DFT results

Calculations on interstitial hydrogen in low-density amorphous InGaZnO4 (4.75 g/cm³) (168-atom sample no. 3, Fermi level at the conduction band minimum, against ½H2) with r²SCAN (remark: a learned potential made the glass; the activation energy is too high, to judge by measurements) yield a lowest formation energy plus long-range migration barrier (charge +1) of 0.47 eV.